DFT results

- a 6-atom Rh cluster on Ru(0001), with a quarter layer of O in hcp hollows (2×2), unreacted with the surface: RPBE (remark: the same calculation in r2SCAN+rVV10 missed its lab check; a larger cell may hold a lower, longer shape; rests on an intact structure that is metastable against reacting with the surface) energy of the heaped or upright form less the flat-lying form 0.91 eV
- the gas-phase reaction SbCl2(OtBu) → SbCl2 + OtBu: a collision-limit estimate on PBE0-D3(BJ) (remark: not checked against measurements) log10 of an upper bound on the high-pressure rate constant in s⁻¹ (200 °C) -12.4, log10 of an upper bound on the high-pressure rate constant in s⁻¹ (300 °C) -6.8, log10 of an upper bound on the high-pressure rate constant in s⁻¹ (400 °C) -2.9
- the reaction BHBr2* → BHBr* + Br* on Mo(110): rev-vdW-DF2 (remark: the saddle is mainly another motion than the bond's breaking) B-Br distance in the transition state (breaking bond) 2.14 Å, magnitude of the transition state's imaginary frequency (rigid slab) 14 cm-1, net Bader charge on the adsorbate in the transition state -0.83 e, zero-point correction to the forward barrier -0.01 eV
- vanadium on Zr's site in free-standing monolayer 1T-ZrSe2: HSE06 (remark: a shallow level, mostly set by the cell's size; depends on the cell's size; such values missed their lab check) transition level above valence band (0/-1) 0.18 eV, transition level below conduction band (0/-1) 1.02 eV, transition level relative to the vacuum level (0/-1) -6.00 eV